Simulation summary

We ran r²SCAN on UY$_{2}$CeO$_{8}$ in Pmmm and found that its CBM effective mass is 3.60 m0.
We ran r2SCAN+U on cobaltaustinite (CaCoAsO$_{5}$H) and found that its CBM effective mass is 0.52 m0.
When NiCaLiF$_{6}$ in P$\bar{3}$1c is calculated with r2SCAN+U, the CBM effective mass is 46.00 m0.
When RhBa$_{2}$KH$_{8}$ in P$\bar{3}$m1 is calculated with r²SCAN, the CBM effective mass is 1.20 m0.
When LiEu2(CN2)Br3 in Fd-3m is calculated with r²SCAN, the CBM effective mass is 0.57 m0.
When CuBa$_{3}$Sb$_{2}$O$_{9}$ in Cmc2$_{1}$ is calculated with r²SCAN, the CBM effective mass is 0.36 m0.
When Ga$_{5}$AgSe$_{8}$ in C2 is calculated with r²SCAN, the CBM effective mass is 0.19 m0.
We ran r2SCAN+rVV10 on C$_{18}$H$_{16}$N$_{2}$ in P$\bar{1}$ and found that its CBM effective mass is 2.70 m0.
When NaRb$_{2}$GeBr$_{5}$ in Cmc2$_{1}$ is calculated with r2SCAN+rVV10, the CBM effective mass is 0.91 m0.
When K3Mg(CO3)(PO4) in Pmmn is calculated with r²SCAN, the CBM effective mass is 0.60 m0.
When RbZnPuSe3 in Cmcm is calculated with r2SCAN+rVV10, the CBM effective mass is 4.20 m0.
We ran r²SCAN on Lu$_{2}$LiNaF$_{8}$ in Cmcm and found that its CBM effective mass is 0.60 m0.
We ran r²SCAN on AgFrF$_{4}$ in Immm and found that its CBM effective mass is 3.40 m0.
When Ga$_{2}$Sr$_{3}$O$_{6}$ in I4/mmm is calculated with r²SCAN, the CBM effective mass is 0.41 m0.
We ran r2SCAN+rVV10 on SnBaS$_{2}$ in P2$_{1}$/c and found that its CBM effective mass is 0.71 m0.
We ran r2SCAN+rVV10 on Bi$_{2}$ZnSr$_{2}$ in Pbcm and found that its CBM effective mass is 0.75 m0.
We ran r²SCAN on UCe$_{4}$S$_{10}$ in I4/m and found that its CBM effective mass is 21.00 m0.
We ran r2SCAN+rVV10 on InMg$_{2}$K$_{2}$Cl$_{7}$ in I4/mmm and found that its CBM effective mass is 0.96 m0.
We ran r²SCAN on Li3USn2Se6 in C2/m and found that its CBM effective mass is 7.30 m0.
We ran r2SCAN+U on WTiFeO$_{6}$ in P4$_{2}$nm and found that its CBM effective mass is 2.00 m0.
We ran r²SCAN on YbBaSi$_{4}$N$_{7}$ in P6$_{3}$mc and found that its CBM effective mass is 9.20 m0.
We ran r2SCAN+U on MnCa$_{2}$F$_{6}$ in P4$_{2}$/mnm and found that its CBM effective mass is 0.59 m0.
We ran r2SCAN+rVV10 on C26H20N2O2S4 in P-1 and found that its CBM effective mass is 10.00 m0.
We ran r²SCAN on GaPbCsF$_{6}$ in P312 and found that its CBM effective mass is 1.20 m0.